Within r²SCAN, rhombohedral InBi3O6 (space group #148) (remark: without LO-TO splitting) is found to have a highest-frequency Γ mode without LO–TO splitting of 612 cm-1.
orthorhombic CdTmCsTe3 (space group #63) was studied in r2SCAN and r2SCAN+rVV10, where its ωLO,max equals 177 cm-1.
Within r²SCAN, hexagonal AgLa3SiSe7 (space group #173) is found to have a maximum squared thickness-shear coupling factor of 3.2 %, a maximum e31,f of a clamped film of 0.57 C/m² and an energy-harvesting figure of merit FOM_max of 2.2 GPa.
Within r2SCAN with spin–orbit coupling, conduction electrons in tetragonal Na4OBr2 (space group #139) is found to have an absolute Seebeck coefficient S(T = 600 K) at doping level N = 1e+18 cm⁻³ of -445 uV/K, an absolute Seebeck coefficient S(T = 600 K) at doping level N = 1e+19 cm⁻³ of -252 uV/K and an absolute Seebeck coefficient S(T = 600 K) at doping level N = 1e+20 cm⁻³ of -92 uV/K.
orthorhombic CdMg3O4 (space group #31) was studied in r²SCAN, where its rms atomic displacement of magnesium per Cartesian direction at 298 K equals 0.080 Å, its rms atomic displacement of cadmium per Cartesian direction at 298 K equals 0.089 Å and its rms atomic displacement of oxygen per Cartesian direction at 298 K equals 0.083 Å.
Within r2SCAN with spin–orbit coupling, hole carriers in orthorhombic SnZrO4 (space group #65) is found to have a peak relaxation-time-normalized power factor at room temperature of 5.4 ×10¹⁰ W/(m K² s), a peak relaxation-time-normalized power factor at 600 K of 15 ×10¹⁰ W/(m K² s) and a peak relaxation-time-normalized power factor at 900 K of 28 ×10¹⁰ W/(m K² s).
Within r²SCAN, rhombohedral zinc cyanamide (ZnCN2) (space group #166) (300 K) is found to have a lattice thermal conductivity along the a axis of 3.8 W m-1 K-1, a κ_lat (b axis) of 3.8 W m-1 K-1 and a κ_lat (c axis) of 7.4 W m-1 K-1.
Within r2SCAN+rVV10, orthorhombic sodium trichloromercurate (NaHgCl3) (space group #62) is found to have an energy above the ground-state hull of 46 meV per atom, a cohesive energy per atom of 2.48 eV per atom, a crystal density of 4.24 g/cm^3 and a SOC-corrected formation energy of -1.316 eV per atom.